{"compound": "CuSnAsSe3", "space_group": "P21/m", "method": "r2SCAN", "calculated volume deformation potential of the band gap aV [eV]": -0.48, "calculated slope of the minimum direct gap vs. ln(V/V0) [eV]": -1.03}
{"compound": "PbC4NH5S2", "space_group": "P-1", "method": "r2SCAN", "calculated volume deformation potential of the band gap aV [eV]": -0.22, "calculated slope of the minimum direct gap vs. ln(V/V0) [eV]": 0.24}